{"formula": "zinc-blende ZnSe", "sg": "F-43m", "case": "Rh on Zn's site", "xc": "HSE06", "distance from the Rh atom to its nearest neighbour, Se (charge +1) [Å]": 2.41, "displacement of the Rh atom from the lattice site (charge +1) [Å]": 0.03, "distance from the Rh atom to its nearest neighbour, Se (charge 0) [Å]": 2.49, "displacement of the Rh atom from the lattice site (charge 0) [Å]": 0.04, "distance from the Rh atom to its nearest neighbour, Se (charge -1) [Å]": 2.45, "displacement of the Rh atom from the lattice site (charge -1) [Å]": 0.29}
{"formula": "MgZnSe2", "sg": "P-4m2, #115", "case": "rhodium-for-magnesium substitution, an ordered alloy", "xc": "r2SCAN+rVV10", "distance from the Rh atom to its nearest neighbour, Se (charge -1) [Å]": 2.52, "displacement of the Rh atom from the lattice site (charge -1) [Å]": 0.28}